Simulation summary

According to HSE06, Ho(TeO3)Cl (Pnma) (remark: 4f levels left out) has a calculated minimum direct energy gap of 5.21 eV.